Calculated properties

ScMg2TaS6 (Fm-3m, cubic) by DFT-PBEsol => N(E) within ~0.2 eV of EF 0.375 states/eV per atom
AlCu (Pmmn) by DFT-PBEsol => N(E) within ~0.2 eV of EF 0.256 states/eV per atom, mean Fermi velocity ⟨vF⟩ 8.356 10⁵ m/s
IrAl3 (C2/m, monoclinic) by DFT-PBE => N(E) within ~0.2 eV of EF 0.310 states/eV per atom
GaAlNAs (P3m1, trigonal), using the GaAlNP cell parameters by DFT-PBE (remark: doubtful) => N(E) within ~0.2 eV of EF 0.124 states/eV per atom